Calculated properties

Calculations on the surface reaction MoOCl<sub>4</sub>_ad → MoOCl<sub>3</sub>_ad + Cl_ad on Si-terminated Mo<sub>3</sub>Si(110) in the presence of 14.8 coadsorbed O per nm² (slab area 1.35 × 10⁻¹⁴ cm² per cell) with RPBE//rev-vdW-DF2 (remark: the layer has a lower arrangement that the search missed; the surface itself rearranges; the layer rearranges into a higher form than its reference, and a lower one may exist; it binds differently on the clean surface) yield a transition-state energy relative to that on the clean surface, both referenced to the gas phase of 3.53 eV. Calculations on a self-supporting film (orientation (001), thickness 1.17 nm) of tetragonal tantalum arsenide TaAs [No. 109] (8 atomic layers thick, inequivalent surfaces, Ta-terminated top covered by an ordered hydrogen overlayer at 8.4 atoms nm⁻²) with RPBE on rescaled r2SCAN geometries (remark: not checked against measurements) yield a hydrogen adsorption energy ΔE<sub>ads</sub> per adatom (referenced to ½ H<sub>2</sub>, negative if favorable, without zero-point correction) of -0.81 eV. With LAK on r2SCAN geometries, we obtain for a Zn atom (bonded to 4 O at 1.94 to 2.00 Å) in amorphous In-Ga-Zn oxide (In:Ga:Zn = 1:3:2) (defect-free, quenched sample 8) (remark: such values missed their lab check; a learned potential made the glass; the sign means little, as η is near 1) a ⁶⁷Zn quadrupole coupling C_Q (eQV_zz/h) of 7.1 MHz. Calculations on the reaction Zn-O + H2O → Zn-OH + H-O of one molecule with one Zn-O bond in glassy ZnSnO<sub>3</sub> (one typical site, d(Zn–O) = 2.06 Å, ∠Zn–O–X = 86°, 109° and 118° to this bond, attacked Zn coordination 4 O, leaving O coordination 3 Zn + 1 Sn) with r2SCAN+rVV10 (remark: a learned potential made the glass) yield a calculated gamma-point energy gap of the simulation cell before exposure to the molecule of 1.24 eV, a calculated Γ–Γ gap of the periodic cell at the reactant-complex geometry of 1.23 eV, a calculated electronic gap of the cell at k = 0 in the transition state (TS) of 1.13 eV and a calculated product-state energy gap of the cell at the Gamma point of 1.11 eV. With harmonic transition-state theory on r2SCAN+rVV10//rev-vdW-DF2, we obtain for the reaction SiHCl3* → SiHCl2* + Cl* on Si-terminated NiSi2(111) precovered with 15.6 Si per nm² (1.15 nm² cell) (remark: the same calculation in rev-vdW-DF2 missed its lab check on clean surfaces' barriers; the saddle is mainly another motion than the bond's breaking) a decadic logarithm of the forward rate coefficient in s⁻¹ at 200 °C of 7.1, a decadic logarithm of the forward rate coefficient in s⁻¹ at 300 °C of 8.0, a decadic logarithm of the forward rate coefficient in s⁻¹ at 400 °C of 8.7 and a common logarithm of the reaction probability per molecule striking the surface from the gas at 300 °C of -5.1. Calculations on Si on Hf's site in HfO2 [Pca21] (net spin 0 μB at charge 0 and 1 μB at charge -1, in a metastable form at charge 0) with HISS yield a configuration-coordinate difference ΔQ between the q = 0 and q = -1 equilibrium geometries of 5.36 amu^½ Å and a ΔR<sub>max</sub> between charge states 0 and -1 of 0.49 Å. With r2SCAN ΔSCF, we obtain for the (Ga<sub>Si</sub>–O<sub>C</sub>) defect complex in 4H-SiC (4H polytype, charge -1, on the C site with 4 Si at 1.89 Å and the Si site with 4 C at 1.89 to 1.90 Å, atom: C with 3 Si at 1.84 to 1.85 Å and 1 Ga at 1.98 Å, 2.0 Å from the defect) (remark: such values missed their lab check) a C 1s core-level shift relative to the same site in the perfect crystal of -0.92 eV, a C 1s core-level binding energy shift relative to the average over C sites in the perfect crystal of -0.89 eV, an initial-state component of the carbon 1s XPS chemical shift, referenced to the same crystallographic site in the defect-free host of -0.77 eV and a screening contribution to the C 1s binding-energy shift with respect to the corresponding site in the pristine crystal of -0.15 eV. Calculations on the (N<sub>O</sub>–Zr<sub>La</sub>) defect complex in hexagonal La<sub>2</sub>O<sub>3</sub> (charge +1, spin 1/2, on the O site with 6 La at a mean 2.73 Å, about C1 symmetry, nucleus: N with 1 Zr at 2.34 Å, 5 La at 2.64 to 3.26 Å and 1 O at 2.65 Å, part of the defect and with the most spin) with HSE06 (remark: this charge is never the stable one) yield an isotropic hyperfine parameter A<sub>iso</sub> of ¹⁴N of 16.6 MHz, a ¹⁴N anisotropic hyperfine constant b (A∥ = a + 2b) of 35.6 MHz, a quadrupolar coupling constant C<sub>Q</sub> for nitrogen-14 of 5.68 MHz, a quadrupolar asymmetry parameter η<sub>Q</sub> of 0.17, an atomic spin population (Voronoi partitioning) of 0.855 electrons and a site-projected net spin of s character (PAW sphere) of 0.017 electrons. Calculations on an N atom (in C9H17N2Zr; bonded to 2 C and Zr; one of 2 alike) of the adsorbed product of the step Ge-H* + ZrCp(NMe2)3 → Ge-Zr(C5H5)(NMe2)2* + HNMe2 on Ge(100)-(2×1), with one H on each dimer atom (coverage 0.78 per nm²) with r2SCAN on r2SCAN+rVV10 geometries (remark: the product may have lower forms) yield a Bader charge on N in the ground state of -1.28 e, a Bader charge of N with the core hole (hole charge included) of -1.21 e, an increase in the adsorbate's Bader electron population with the core hole (an overestimate of the charge transfer) of 0.21 and a spread of the N 1s initial-state shifts across like atoms (highest minus lowest) of 0.26 eV. Calculations on an Os<sub>Ge</sub> center in tetragonal GeO<sub>2</sub> (charge 0, spin 1, about D2h symmetry, nucleus: Ge with 6 O at 1.86 to 1.93 Å, 2.93 Å from the atom with the most spin, mean of 2 alike) with HSE06 (remark: the isotropic part lacks core polarization) yield a germanium-73 hyperfine tensor eigenvalue closest to zero of 4.09 MHz, a germanium-73 hyperfine tensor eigenvalue with the middle absolute value of 4.18 MHz and a ⁷³Ge principal hyperfine coupling constant (largest in magnitude) of 4.38 MHz. Calculations on a Ga<sub>N</sub> center in tetragonal tantalum nitride Ta<sub>4</sub>N<sub>3</sub> [No. 139] (NaCl-type lattice with ordered vacancies, most favourable of the nonequivalent sites) with PBEsol on r2SCAN geometries (remark: not checked against measurements) yield a dissolution energy of Ga with bulk Ga and N<sub>2</sub> as reference states of 6.70 eV. Calculations on the elementary step CH<sub>3</sub>CH(CH<sub>3</sub>)OH* → CH<sub>3</sub>CH(CH<sub>3</sub>)O* + H* on Ir(111) precovered with 1.9 cyclopentadienyl groups per nm² (slab area 1.61 × 10⁻¹⁴ cm² per cell) with r2SCAN+rVV10//rev-vdW-DF2 (remark: the same calculation in rev-vdW-DF2 missed its lab check on clean surfaces' barriers; the layer has a lower arrangement that the search missed; it binds differently on the clean surface; the clean surface's cell may differ in width) yield a transition-state energy relative to that on the clean surface, both referenced to the gas phase of 0.10 eV. Calculations on the reaction Ru(Cp)* → Ru* + (Cp)* on Al-terminated RuAl(100) precovered with 7.4 Al per nm² (slab area 1.07 × 10⁻¹⁴ cm² per cell) with rev-vdW-DF2 (remark: this method puts whole depositions too far uphill) yield a reaction energy with each species adsorbed separately of 1.69 eV. Calculations on *MoOF<sub>4</sub> → *MoOF<sub>3</sub> + *F on Mo(110) predosed with fluorine to 10.7 atoms nm⁻² (slab area 1.12 × 10⁻¹⁴ cm² per cell) with harmonic transition-state theory on RPBE//rev-vdW-DF2 (remark: the layer has a lower arrangement that the search missed; the layer rearranges into a higher form than its reference, and a lower one may exist; may be too fast, as any rise to the separated fragments isn't counted) yield a log10 of the reactive uptake coefficient at 300 °C, excluding site blocking by the layer of -2.4. Calculations on an O atom (bonded to 1 In and 3 Ga; 2.41 Å from the defect) at interstitial H (charge +1; as a hydroxyl; nearest metals Ga at 2.4 Å, Ga at 2.5 Å, In at 2.5 Å, Ga at 2.6 Å and In at 2.8 Å) in amorphous In-Ga-O with In:Ga = 1:2 with LAK on r2SCAN geometries (remark: such values missed their lab check; a learned potential made the glass) yield a ¹⁷O quadrupole coupling C_Q (eQV_zz/h) of 2.55 MHz. With harmonic transition-state theory on r2SCAN+rVV10//rev-vdW-DF2, we obtain for the surface step SiI<sub>3</sub>OC(CH<sub>3</sub>)(CHC(CH<sub>3</sub>)(O))* → SiI<sub>2</sub>OC(CH<sub>3</sub>)(CHC(CH<sub>3</sub>)(O))* + I* on the Co/Si-terminated CoSi<sub>2</sub>(110) surface (remark: the same calculation in rev-vdW-DF2 missed its lab check on barriers; a lower, chelated state may have been missed; the saddle has no imaginary mode on a rigid slab) a decadic logarithm of the forward rate coefficient in s⁻¹ at 200 °C of 8.4, a decadic logarithm of the forward rate coefficient in s⁻¹ at 300 °C of 9.1 and a decadic logarithm of the forward rate coefficient in s⁻¹ at 400 °C of 9.7. Calculations on one Ta solute atom at a substitutional site 1.9 Å under the FM Co(0001) surface with r2SCAN+rVV10 on rescaled rev-vdW-DF2 geometries (remark: the same calculation in rev-vdW-DF2 missed its lab check on pure metals) yield a formation energy of substitutional Ta on the Co site, referenced to solid Ta and ferromagnetic solid Co of 0.47 eV and a segregation energy relative to the equivalent site 4.0 Å below the surface (negative if this site is favored) of -0.05 eV. With r2SCAN ΔSCF on HSE06 geometries, we obtain for a Si atom (bonded to 4 O at 1.61 to 1.73 Å; 2.9 Å from the defect's centre; 0.3 Å into the amorphous SiO2 from the interface) at an O vacancy (charge +2; 1.3 Å into the amorphous SiO2 from the interface) in a stack of amorphous SiO2 on β-Ga2O3(-201) (remark: atoms' shifts narrowly missed their lab check; one small model of the interface; includes a wider rearrangement of the stack; atoms move off their sites; the frozen core made Si's shifts 12% too large in test molecules) a Si 2p core-level shift with respect to the mean binding energy in the interior of a-SiO<sub>2</sub> without the defect of 0.88 eV. With r²SCAN, we obtain for interstitial Be at the Lomer edge dislocation in Si [Fd-3m] (Burgers vector 1/2⟨110⟩, line along ⟨110⟩, glide plane (001), core structure: 5/7 ring, one defect per 15.4 Å of line) (remark: this method missed its lab check; may be much too strong, as the cell's other dislocations add to the shear; the clean core has a lower form, which was corrected for; the crystal between the cell's cores is strongly sheared) a dislocation binding energy with the Fermi level at the middle of the band gap, positive if attractive, defect charge +1 in the bulk and 0 at the dislocation core of 0.89 eV, a binding energy to the dislocation in charge state +2 (positive = attractive) of 0.61 eV, a binding energy to the dislocation in charge state +1 (positive = attractive) of 0.59 eV and a binding energy to the dislocation in charge state 0 (positive = attractive) of 1.05 eV. Calculations on the gas-phase dissociative ionization e⁻ + SbH2(SMe) → SbH2 + SMe⁺ (rearranged) + 2 e⁻ with B2GP-PLYP-D3(BJ)//ωB97X-D3(BJ) (remark: not checked against measurements) yield a thermochemical reaction threshold ΔE(0 K) of 10.25 eV. Calculations on an In vacancy near the interface of HfO2 on In-terminated InAs(001) (6.7 Å into the InAs from interface 2, the lower cation-terminated (001) face of InAs against HfO2, at a site bonded to 4 As) with HISS (remark: one site in one model; a broken-symmetry spin state; the same calculation in HSE06 missed its lab check) yield an effective electron correlation energy, U_eff, of the defect in charge state -2 of 0.39 eV. Calculations on the band of the O-H stretch of OH bonded to two Al (the higher in wavenumber of 2 such; 3 modes per cell) at the reacting site before the step Ru(chd)(CO)3 → Ru(chd)(CO)2* + CO (chd = 1,3-cyclohexadiene) on hydroxylated α-Al<sub>2</sub>O<sub>3</sub>(0001) (15.3 bridging OH/nm²) (computational cell 1.4 nm² in area) with PBEsol (remark: not checked against measurements) yield an infrared intensity per cell for polarization perpendicular to the surface of 34 km/mol. With LAK on r2SCAN geometries, we obtain for an O atom (neighbours Ga at 1.91 Å (which has 5 O), Zn at 2.12 Å (4 O), In at 2.12 Å (5 O), In at 2.37 Å (6 O); 2.41 Å from the defect) at an O vacancy (charge +2; the missing O was bonded to 2 Ga and 1 Zn; nearest metals Ga at 1.9 Å, Zn at 2.1 Å, Ga at 2.6 Å, Ga at 3.4 Å and Ga at 3.4 Å) in a-InGaZnO (In:Ga:Zn = 1:4:1) (remark: such values missed their lab check; a learned potential made the glass; includes a lasting rearrangement of the glass) a ¹⁷O quadrupole coupling C_Q (eQV_zz/h) of 2.32 MHz and a η<sub>Q</sub> of 0.50. With r²SCAN, we obtain for an In atom (bonded to 5 O; 2.51 Å from the defect) at an O vacancy (charge +2; the missing O was bonded to 3 In; nearest metals In at 2.3 Å, In at 2.5 Å, In at 3.0 Å, In at 3.6 Å and In at 3.7 Å) in amorphous In-Zn-O with In:Zn = 5:1 (remark: such values missed their lab check, which had only other elements; a learned potential made the glass; includes a lasting rearrangement of the glass) a ¹¹⁵In quadrupole coupling C_Q (eQV_zz/h) of 303 MHz and a η<sub>Q</sub> of 0.37. Calculations on an O atom (bonded to 1 In and 2 Ga; 3.77 Å from the defect) at interstitial H (charge -1; as a hydroxyl; nearest metals Ga at 2.3 Å, Ga at 2.4 Å, In at 2.7 Å, In at 2.8 Å and In at 3.0 Å) in a-InGaZnO (In:Ga:Zn = 2:3:1) with r²SCAN (remark: not checked against measurements; a learned potential made the glass; metals trap two of the electrons, and in HSE06 such forms are almost never as stable as charge +1; includes a lasting rearrangement of the glass; without the cell's charged background, about 0.2 eV higher per unit of positive charge; with the core hole its sign may differ) yield an initial-state contribution to the O 1s binding energy shift from the average over O atoms in the defect-free film of -0.09 eV and an initial-state contribution to the O 1s binding energy shift, referenced to the same atom with no defect present of 0.17 eV. With rev-vdW-DF2, we obtain for an ordered monolayer of the phosphonic acid C4H11O3P (R-PO(OH)2 → RPO3H* + H*, R = butyl, H* on a surface anion) on bare tetragonal SrTiO3(001), SrO-ended (molecular coverage 3.3 nm⁻², 1 per periodic cell) (remark: not checked against measurements; protons moved, so the layer isn't quite the equation's product) an energy change per molecule on reaction of the gas with the uncoated surface (negative if energy is released) of -3.15 eV and an areal reaction energy ΔE/A (uncoated surface and gas as reference, ΔE < 0 favorable) of -10.4 eV/nm². Calculations on the band of the bend of OH bonded to Ga and In (the highest in wavenumber of 4 such; one mode per cell) at the reacting site after the step O-H* + WF6 → O-WF5* + HF on amorphous InGaZnO4 with 6.9 OH per nm² (1.2 nm² cell) with rev-vdW-DF2 (remark: such values missed their lab check in r2SCAN+rVV10; one small patch, and a learned potential made the glass; the product may have lower forms) yield an ω<sub>harm</sub> of 1103 1/cm. Calculations on F on O's site in amorphous Ga-Zn oxide (Ga:Zn = 5:1) (at an O site originally bonded to Ga at 1.83 Å, Ga at 1.84 Å, Ga at 1.92 Å) with HISS (remark: a learned potential made the glass; not checked against measurements; one site in one model; one of its charges may have a lower form; the ion has left its site, so it's more like an interstitial near a neutral vacancy; includes a lasting rearrangement of the glass) yield a (+1/−1) defect level below the bottom of the conduction band of 0.53 eV. Calculations on the surface reaction SiCl<sub>4</sub>_ad → SiCl<sub>3</sub>_ad + Cl_ad on Si-terminated NbSi<sub>2</sub>(10-12) in the presence of 16.9 coadsorbed Nb per nm² (slab area 1.53 × 10⁻¹⁴ cm² per cell) with rev-vdW-DF2 (remark: this method missed its lab check on clean surfaces' barriers; the surface itself rearranges; the layer rearranges into a lower form than its reference; the layer is metastable; only an estimate, as no saddle converged; a reactant or product has no intact minimum) yield a transition-state energy referenced to the vapor-phase reactant of -0.84 eV and a transition-state energy relative to that on the clean surface, both referenced to the gas phase of -0.88 eV. Calculations on the first TS of Si-N bond scission by the HF<sub>2</sub>⁻ ion in aqueous solution (SiF<sub>3</sub>-NHSiH<sub>3</sub> cluster model of silicon nitride) (6 further explicit waters, etchant at 1 mol/L, associative path; at this point: Si-O forms) with ωB97M-V/SMD//B3LYP-D4 (remark: the vibrations don't confirm a saddle) yield a Wiberg index of the scissile Si–N bond to the leaving group of 0.87, a charge of the central Si in Knizia's intrinsic atomic orbital scheme of 2.06 e and an IAO charge q(N) of the leaving atom of -1.20 e. With PBE0-D3(BJ) on r2SCAN+rVV10 geometries, we obtain for one H2O molecule in glassy TiSi<sub>2</sub>O<sub>6</sub> (remark: not checked against measurements; a learned potential made the glass; in some cells one of the path's saddles is unconfirmed, so the barrier may be too low, or a lower path may be missing) an activation energy for permeation, from the gas phase to the top of the easiest path through the glass (median of 5 cells) of 0.19 eV and a diffusion energy barrier ΔE<sub>diff</sub> (top of the easiest pathway through the glass, with the lowest-energy site as zero), median value for 5 cells of 1.22 eV. Calculations on a surface Ti atom (bonded to 5 N, and to O of the adsorbate; 0.2 Å above the adsorbate-free surface's top heavy atom) beside the adsorbed product of the step MeOH → OMe* + H* (MeOH dissociates at a bond to H) on bare TiN(100) (coverage 0.86 per nm²) with r2SCAN ΔSCF on r2SCAN+rVV10 geometries (remark: its lab check passed, but had no case like this; the program warned about the relaxation's electronic state; the product may have lower forms) yield a XPS chemical shift of Ti 2p3/2 from the substrate component of 0.87 eV, an initial-state part of BE(Ti 2p3/2) − BE(substrate Ti 2p3/2) of 0.71 eV and a final-state (screening) contribution to the Ti 2p3/2 binding energy shift from the substrate line of 0.16 eV.